Calculations on Al16Ga20N36 doped with magnesium with HSE06 configuration-coordinate curves (equal parabolas), with PBE+U band edges corrected to HSE06 yield a barrier to hole capture of 0.00759 eV.

Calculations on Al12Ga24N36 doped with carbon with HSE06 configuration-coordinate curves (equal parabolas), with PBE+U band edges corrected to HSE06 yield a barrier to hole capture of 0.339 eV.

Calculations on Ca in AlN with HSE06 configuration-coordinate curves (equal parabolas), with PBE+U band edges corrected to HSE06 yield a barrier to hole capture of 0.271 eV.

With VASP (HSE06 on PBE+U geometries), we obtain for GaN doped with zinc a barrier to hole capture of 0.101 eV and a log10 of the hole capture coefficient of -5.42 cm³/s.